We ran EV93 on a Ge-for-W substitution in monoclinic BaWO4 in #15 (1 in 4) and found that its computed maximum gap around the Fermi energy is 4.299 eV and its computed energy separation between the highest filled and lowest empty states is 0.414 eV.

We ran WC on cubic Zr2Ir6B in #225 (remark: doubtful: it includes the strain energy of another functional's geometry) and found that its ΔHf is -0.83 eV/atom.